First-principles data

Calculations on orthorhombic K2 Ni1 S4 V1 in Fddd, No. 70 with r²SCAN+rVV10 shifted to the HSE06 gap yield a refractive index at long wavelengths of 2.40, an electronic permittivity of 5.74, a refractive index at 589 nm of 2.30, a birefringence at long wavelengths of 0.382, a birefringence at 589 nm of 1.508 and an onset of direct absorption at 1 per μm of 2.03 eV.

Calculations on rhombohedral C2 Cu1 Na1 O6 in R-3, No. 148 with r²SCAN shifted to the HSE06 gap yield a refractive index at long wavelengths of 2.29, an electronic permittivity of 5.23, a refractive index at 589 nm of 3.67, a birefringence at long wavelengths of 0.641, a birefringence at 589 nm of 1.798 and an onset of direct absorption at 1 per μm of 2.16 eV.